Calculated properties

Formula	Space group	Case	Functional	Remark	r2SCAN energy of CH4 fragments coadsorbed on neighboring sites [eV]
HoRuGe	Pnma, orthorhombic	(101) facet	DFT-r2SCAN	on (101), next to Ho and Ru	-0.65
Y5Mg24	I-43m	(110) surface	DFT-r2SCAN	on (110), next to Mg and Y	-0.63
SrIr2Si2	I4/mmm, tetragonal	(001) facet	DFT-r2SCAN	on (001), C next to Si and Sr, H to Si	-0.25
C14 MgZn2	-	(10-10) facet	DFT-r2SCAN	on (10−10), C next to Zn, H to Mg and Zn	0.39
SrCuP	P6_3/mmc, hexagonal	(10-12) facet	DFT-r2SCAN	on (10−12), C next to Sr, H to P	1.01
Ho2AuZn16	R3m, rhombohedral	(0001) facet	DFT-r2SCAN	on the HoZn3 side of (0001), next to Ho and Zn	-0.04
monoclinic strontium orthosilicate	-	(010) facet	DFT-r2SCAN	on (010), C next to Sr, H to O	0.94
Sr2Mn2O5	Pbam, orthorhombic	(130) facet	DFT-r2SCAN	on (130), C next to Mn, H to O	0.13
Mn6Ga29	P-1, triclinic	(01-1) facet	DFT-r2SCAN	on the first side of (01−1), C next to Ga and Mn, H to Mn	0.25
Hf2TcAl	P4/mmm	(001) surface	DFT-r2SCAN	on the Hf side of (001), C next to Hf, H to Hf and Tc	-0.46